Compound  Symmetry  System  Theory  Result  measured
Ti₅Zr  P6̄2m  -  r2SCAN meta-GGA  density of states within about 0.2 eV of the Fermi level 1.006 states/eV per atom  -
1T-NbTe2  P-3m1  -  BEEF-vdW  density of states within about 0.2 eV of the Fermi level 0.675 states/eV per atom; mean Fermi velocity 4.280 10⁵ m/s  -
MgZr₂Cu  P4mm  -  WC  density of states within about 0.2 eV of the Fermi level 0.691 states/eV per atom; mean Fermi velocity 3.516 10⁵ m/s  -
TiPt₂Ni  P4/mmm  -  HSE06 hybrid DFT  density of states within about 0.2 eV of the Fermi level 0.159 states/eV per atom; mean Fermi velocity 4.256 10⁵ m/s  -
Mg₂LuAg  F4̄3m  fixed Mg₂LaAg cell  HSE06 hybrid DFT  density of states within about 0.2 eV of the Fermi level 0.539 states/eV per atom; mean Fermi velocity 6.820 10⁵ m/s  -
D03 Mn₃Si  -  uniaxial [001] strain of -3.6%, laterally clamped  r2SCAN meta-GGA  density of states within about 0.2 eV of the Fermi level 0.454 states/eV per atom; mean Fermi velocity 2.861 10⁵ m/s; spin polarisation near the Fermi level -83.45 %; largest spin moment on one atom 1.626 μB  unstrained Mn3Si (D0_3, Fm-3m): ordered moment 1.72 μB (for Mn, 4.2 K, C site)
Zr₄CN₃  Amm2  fixed Nb₄CN₃ cell  HSE06 hybrid DFT  density of states within about 0.2 eV of the Fermi level 0.373 states/eV per atom  -
ordered Ba₀.₅Sr₀.₅CuGa  P3̄m1  fixed BaSrPd₂Ga₂ cell  r²SCAN+SOC  density of states within about 0.2 eV of the Fermi level 0.919 states/eV per atom  -